Computed values

Task: estimate the r2SCAN+U+rVV10 result for RbNaVI$_6$ (space group P312, #149).
Answer: electrons per atom (filled shells, Rb 4p) 6.0, band centre from the valence band top (filled shells, Rb 4p) -9.98 eV, electrons per atom (filled shells, V 3d) 3.5, band centre from the valence band top (filled shells, V 3d) -2.10 eV, electrons per atom (filled shells, I 5p) 5.4 and band centre from the valence band top (filled shells, I 5p) -1.32 eV

Q: What does r2SCAN+rVV10 give for Y$_5$SbTe$_5$ (space group C2/m, #12)?
A: The electrons per atom (filled shells, Y 4d) is 2.1, the electrons per atom (filled shells, Sb 5s) is 1.5, the band centre from the Fermi level (filled shells, Sb 5s) is -10.07 eV, the electrons per atom (filled shells, Sb 5p) is 3.9, the band centre from the Fermi level (filled shells, Sb 5p) is -3.12 eV and the electrons per atom (filled shells, Te 5s) is 1.7.